Within ωB97X-D3(BJ), gaseous SnFI (name: fluoroiodotin) is found to have a Sn-F distance of 1.940 Å, a Sn-I distance of 2.668 Å and a F-Sn-I angle of 97 degrees. An O atom (neighbours Ga at 1.91 Å (which has 4 O), Zn at 1.97 Å (4 O), Zn at 2.04 Å (4 O), In at 2.32 Å (4 O); 3.29 Å from the defect) at an O vacancy holding one H (charge 0; as H on metal; the missing O was bonded to 1 In, 1 Ga and 1 Zn; nearest metals Zn at 2.1 Å, Ga at 2.2 Å, In at 2.3 Å, Zn at 2.8 Å and In at 3.0 Å) in reduced-density amorphous InGaZnO4 (ρ = 5.24 g cm⁻³) was studied in HSE06 on r²SCAN geometries (remark: a learned potential made the glass; this form is never the stable one in HSE06), where its net s spin on the atom (in its PAW sphere) equals 0.013 electrons and its net p spin on the atom (in its PAW sphere) equals 0.061 electrons. Within r²SCAN+rVV10, the reaction Zr-O + H2 → Zr-H + H-O of one molecule with one Zr-O bond in a-ZrO2 (at one 2.02 Å bond picked as typical, with the attacked Zr bonded to 7 O, and the leaving O to 3 Zr at angles of 107° and 145° to the bond, with the molecule beside it, before it reacts) (remark: a learned potential made the glass) is found to have a Bader charge of the attacked Zr of 2.66 e, a Bader charge of the leaving O of -1.29 e, a Bader charge of the molecule's attacking H of -0.04 e and a Bader charge of the transferred H of 0.00 e. A surface O atom (bonded to Zn, and to Si of the adsorbate; accepting an H bond from O; 0.7 Å above the adsorbate-free surface's top heavy atom) beside reacted SiCl4 (split into Cl3Si (on O) and Cl (on Zn)) on hydroxylated wurtzite ZnO(0001), with 5.6 bridging OH per nm² (coverage 0.92 per nm²) was studied in r²SCAN on r²SCAN+rVV10 geometries (remark: the slab has an unscreened polarization field; other products may be lower), where its Bader charge of O (ground state) equals -1.50 e and its Bader charge of O (with the core hole, counting its charge) equals -0.87 e. Within r²SCAN+rVV10, Hf-substituted perovskite SrTiO3 (1 Hf on Ti sites per 4 formula units) ((001) film clamped to the lattice of SrMoO3, space group P1, pseudocubic axes a ≤ b) (remark: not checked against measurements; for one orientation of the dopants; omits the quantum motion that keeps real SrTiO3 non-polar; includes local shifts around the defects) is found to have a mean polar displacement of Ti along a of 0.062 Å, a mean polar displacement of Ti along b of 0.061 Å and a mean polar displacement of Ti along c of 0.072 Å. Within PBEsol, the Al adatom on Al-terminated CsCl-type NiAl(210) (ideal cut, lowest-energy termination) (remark: the same calculation in r2SCAN missed its lab check on pure metals' adatoms) is found to have a migration barrier (along [001]) of 0.46 eV and an activation energy of diffusion, formation plus migration (along [001], stoichiometric crystal at 300 °C) of 1.32 eV. Within LAK on r²SCAN geometries, an O atom (bonded to 2 In and 1 Ga; 3.44 Å from the defect) at an O vacancy holding one H (charge +1; as H on metal; the missing O was bonded to 1 Ga and 2 Zn; nearest metals Ga at 1.9 Å, Zn at 2.0 Å, Zn at 2.3 Å, In at 3.0 Å and Ga at 3.4 Å) in amorphous In-Ga-Zn oxide (In:Ga:Zn = 5:1:3) (remark: such values missed their lab check; a learned potential made the glass; the sign means little, as η is near 1) is found to have a quadrupole coupling C_Q of ¹⁷O of -4.26 MHz. Within HSE06 on r²SCAN+rVV10 geometries, Pca2₁ HfO2 with Y on 12.5% and Ta on 12.5% of the cation sites (stress-free, one quasi-random Hf24Y4Ta4O64 cell, uniform polarization reversal with oxygen crossing the cation planes, through Pbcm) (remark: not checked against measurements) is found to have a switching barrier of 177.8 meV per formula unit. gaseous OsF6 (name: osmium hexafluoride) was studied in binary-encounter-Bethe (BEB) theory on Hartree-Fock orbitals with an ωB97M-V threshold (remark: not checked against measurements; its ionization threshold is unsure; Hartree-Fock's electronic state may differ from DFT's), where its electron-impact ionization rate coefficient (Maxwellian electrons, kT = 2 eV) equals 1.3e-17 m³/s, its electron-impact ionization rate coefficient (Maxwellian electrons, kT = 3 eV) equals 2.1e-16 m³/s, its electron-impact ionization rate coefficient (Maxwellian electrons, kT = 5 eV) equals 2.8e-15 m³/s and its electron-impact ionization rate coefficient (Maxwellian electrons, kT = 10 eV) equals 2.8e-14 m³/s. Within r²SCAN+rVV10, polar o-HfO2 with 12.5% of the cations replaced by In and 3.12% of the O sites left vacant as compensation (stress-free, one quasi-random Hf28In4O62 cell) (remark: not checked against measurements) is found to have a lattice constant a of 5.229 Å, a lattice constant b of 5.042 Å and a lattice constant c of 5.072 Å. Within r²SCAN+rVV10, the reaction Ge (adatom) + Ga (top layer) → Ge (top layer) + Ga (adatom) (incorporation of an adatom) on adsorbate-free GaN(11-20) (1.14 nm² cell) (remark: not checked against measurements) is found to have an incorporation energy (negative if favourable) of -0.51 eV. Within RPBE on rescaled rev-vdW-DF2 geometries, an adsorbed Cl atom on NiSi(010) with mixed Ni–Si termination (axes b < a < c, 1.7 Cl atoms/nm², most stable site) (remark: the same calculation in rev-vdW-DF2 missed its lab check on pure metals) is found to have an adsorption energy (Cl taken from gaseous HCl minus ½ H2, negative if exothermic) of -0.99 eV.